* Ac2O2S (I4/mmm): r2SCAN atomic volume 21.8 Å^3/atom
* K4S3 (R-3m): r²SCAN+rVV10 mass density 2.00 g cm⁻³, energy relative to competing phases 84 meV/atom, cohesive energy Ec 2.95 eV/atom